Simulation summary

compound	symmetry	theory	result
K2BrClF8	Immm	r2SCAN	⟨q_Bader⟩(K) 0.93 e; ⟨q_Bader⟩(Br) 1.52 e; ⟨q_Bader⟩(Cl) 1.23 e; ⟨q_Bader⟩(F) -0.58 e
PtRhVZn	P4mm	r2SCAN	⟨q_Bader⟩(V) 1.24 e; ⟨q_Bader⟩(Rh) -0.81 e; ⟨q_Bader⟩(Pt) -0.90 e; ⟨q_Bader⟩(Zn) 0.47 e
Eu2Co12P7	P-6	r2SCAN	⟨q_Bader⟩(Eu) 1.34 e; ⟨q_Bader⟩(Co) 0.16 e; ⟨q_Bader⟩(P) -0.66 e
BaAuSb	P-6m2	r²SCAN+rVV10	⟨q_Bader⟩(Ba) 1.36 e; ⟨q_Bader⟩(Au) -0.84 e; ⟨q_Bader⟩(Sb) -0.52 e
IrPtW2	Pmm2	r2SCAN	⟨q_Bader⟩(W) 0.90 e; ⟨q_Bader⟩(Ir) -0.88 e; ⟨q_Bader⟩(Pt) -0.91 e
Ti2WGe2	P4/mbm	r2SCAN	⟨q_Bader⟩(Ti) 1.33 e; ⟨q_Bader⟩(W) -0.26 e; ⟨q_Bader⟩(Ge) -1.20 e
Nb3PdTi2	P-1	r2SCAN	⟨q_Bader⟩(Ti) 0.83 e; ⟨q_Bader⟩(Nb) -0.06 e; ⟨q_Bader⟩(Pd) -1.50 e
Zn4As2Se	Cmcm	r2SCAN	⟨q_Bader⟩(Zn) 0.65 e; ⟨q_Bader⟩(As) -0.88 e; ⟨q_Bader⟩(Se) -0.83 e
Br6CeI2	C2/c	r²SCAN+rVV10	⟨q_Bader⟩(Ce) 2.03 e; ⟨q_Bader⟩(I) 0.25 e; ⟨q_Bader⟩(Br) -0.42 e
hexagonal Y(OH)3	P63/m	r2SCAN	⟨q_Bader⟩(Y) 2.31 e; ⟨q_Bader⟩(O) -1.32 e; ⟨q_Bader⟩(H) 0.55 e
Ca4CoNi3O24Si8	P2	r²SCAN+U	⟨q_Bader⟩(Ca) 1.64 e; ⟨q_Bader⟩(Ni) 1.40 e; ⟨q_Bader⟩(Co) 1.46 e; ⟨q_Bader⟩(Si) 3.32 e; ⟨q_Bader⟩(O) -1.61 e
Gd2Cu2In	P4/mbm	r2SCAN	⟨q_Bader⟩(Gd) 1.41 e; ⟨q_Bader⟩(Cu) -1.03 e; ⟨q_Bader⟩(In) -0.77 e
AuBa4LiO6	Cmcm	r2SCAN	⟨q_Bader⟩(Li) 0.89 e; ⟨q_Bader⟩(Ba) 1.51 e; ⟨q_Bader⟩(Au) 0.94 e; ⟨q_Bader⟩(O) -1.31 e
Ba5Bi2O2	C2/m	r²SCAN+rVV10	⟨q_Bader⟩(Ba) 1.31 e; ⟨q_Bader⟩(Bi) -1.80 e; ⟨q_Bader⟩(O) -1.47 e
Cl3F2Rb3Tl2	I4/mmm	r²SCAN+rVV10	⟨q_Bader⟩(Rb) 0.85 e; ⟨q_Bader⟩(Tl) 0.80 e; ⟨q_Bader⟩(Cl) -0.85 e; ⟨q_Bader⟩(F) -0.81 e
C6H20CuN4O6	P-1	r²SCAN+rVV10	⟨q_Bader⟩(N) -1.15 e; ⟨q_Bader⟩(H) 0.32 e; ⟨q_Bader⟩(Cu) 1.07 e; ⟨q_Bader⟩(C) 0.80 e; ⟨q_Bader⟩(O) -1.27 e
CaMn4Se8	R-3m	r2SCAN	⟨q_Bader⟩(Ca) 1.51 e; ⟨q_Bader⟩(Mn) 1.20 e; ⟨q_Bader⟩(Se) -0.79 e
Ca2GaLaN	P4/mmm	r2SCAN	⟨q_Bader⟩(Ca) 1.33 e; ⟨q_Bader⟩(La) 1.40 e; ⟨q_Bader⟩(Ga) -2.09 e; ⟨q_Bader⟩(N) -1.97 e
Bi3LuO6	R-3	r2SCAN	⟨q_Bader⟩(Lu) 2.20 e; ⟨q_Bader⟩(Bi) 1.89 e; ⟨q_Bader⟩(O) -1.31 e
K2AgMnCl5	Cmc21	r²SCAN+U+rVV10	⟨q_Bader⟩(K) 0.86 e; ⟨q_Bader⟩(Ag) 0.56 e; ⟨q_Bader⟩(Mn) 1.42 e; ⟨q_Bader⟩(Cl) -0.74 e
Ba3NiO9Sn2	P-3m1	r²SCAN+U	⟨q_Bader⟩(Ba) 1.58 e; ⟨q_Bader⟩(Ni) 1.52 e; ⟨q_Bader⟩(Sn) 2.55 e; ⟨q_Bader⟩(O) -1.26 e
CoRuScSi2	I-4m2	r2SCAN	⟨q_Bader⟩(Sc) 1.67 e; ⟨q_Bader⟩(Co) -0.51 e; ⟨q_Bader⟩(Ru) -1.59 e; ⟨q_Bader⟩(Si) 0.22 e
GaPd5Y2	I4mm	r2SCAN	⟨q_Bader⟩(Y) 1.75 e; ⟨q_Bader⟩(Pd) -0.70 e; ⟨q_Bader⟩(Ga) -0.01 e
CrRh2Si	Cmcm	r2SCAN	⟨q_Bader⟩(Rh) -0.82 e; ⟨q_Bader⟩(Cr) 0.94 e; ⟨q_Bader⟩(Si) 0.70 e
Mn4PdZr5	P4/mmm	r2SCAN	⟨q_Bader⟩(Zr) 0.91 e; ⟨q_Bader⟩(Mn) -0.79 e; ⟨q_Bader⟩(Pd) -1.35 e
ScFe4Ru	F-43m	r2SCAN	⟨q_Bader⟩(Sc) 1.57 e; ⟨q_Bader⟩(Fe) -0.19 e; ⟨q_Bader⟩(Ru) -0.82 e
AsSb4Se3Y8	R-3m	r²SCAN+rVV10	⟨q_Bader⟩(Y) 1.74 e; ⟨q_Bader⟩(Sb) -1.81 e; ⟨q_Bader⟩(As) -1.96 e; ⟨q_Bader⟩(Se) -1.57 e
Br12Cd5Hg	C2/m	r²SCAN+rVV10	⟨q_Bader⟩(Hg) 0.77 e; ⟨q_Bader⟩(Cd) 1.08 e; ⟨q_Bader⟩(Br) -0.51 e
AmCl4Cs3O2	C2/c	r²SCAN+rVV10	⟨q_Bader⟩(Cs) 0.88 e; ⟨q_Bader⟩(Am) 2.27 e; ⟨q_Bader⟩(O) -0.91 e; ⟨q_Bader⟩(Cl) -0.77 e
MnSc4Zn3	P4/mmm	r2SCAN	⟨q_Bader⟩(Sc) 1.41 e; ⟨q_Bader⟩(Mn) -1.32 e; ⟨q_Bader⟩(Zn) -1.43 e
CuScSeSrTe2	Cmcm	r²SCAN+rVV10	⟨q_Bader⟩(Sr) 1.49 e; ⟨q_Bader⟩(Cu) 0.25 e; ⟨q_Bader⟩(Sc) 1.73 e; ⟨q_Bader⟩(Te) -1.13 e; ⟨q_Bader⟩(Se) -1.19 e
Au3Al2	Pnma	r2SCAN	⟨q_Bader⟩(Au) -1.27 e; ⟨q_Bader⟩(Al) 1.90 e